| compound | space group | case | method | calculated VBM–CBM gap [eV] |
|---|---|---|---|---|
| potassium sodium copper telluride K6NaCu7Te7 | P63/m, hexagonal | - | r2SCAN+rVV10 | 1.09 |
| Mg2SeS | R-3m, rhombohedral | - | DFT-HSE06 | 2.91 |
| BeZn11Cd11HgO24 | P1, triclinic | - | B3LYP | 1.84 |
| HgC12F23 | P-1 | - | DFT-HSE06 | 5.39 |
| BiHf5Si5BO24 | Imm2 | - | DFT-HSE06 | 2.46 |
| ullmannite-type IrSbSe | - | - | DFT-HSE06 | 1.92 |
| matlockite-type lead fluorobromide | - | - | r2SCAN+rVV10 | 2.92 |
| SrCu2SnSe4 | Ama2 | - | r2SCAN+rVV10 | 0.65 |
| Sr2BeSb2 | P42/mcm | - | DFT-HSE06 | 0.41 |
| Hf8W4C11 | P63/mmc | no spin | DFT-r2SCAN | 0.00 |
| kesterite-type CZTS | - | - | DFT-HSE06 | 1.31 |
| TiO4C | P212121, orthorhombic | - | DFT-HSE06 | 4.36 |